DFT-r2SCAN run on Al4Ni3 (Cmmm) finished: calculated electronic band gap = 0.0 eV